DFT results

NbRh3Ga2 [P4/nmm]; DFT-r2SCAN; magnetic moment per atom: 0.00 μB per atom
Co2O3 [C2/c]; r²SCAN+U+rVV10; magnetic moment per atom: 0.00 μB per atom
CoNi2OsRhIr2Pt3 [P4mm]; DFT-PBEsol (remark: the magnetic order is undecided); magnetic moment per atom: 0.30 μB per atom
Na3Si2B6 [P-3m1]; DFT-r2SCAN; magnetic moment per atom: 0.00 μB per atom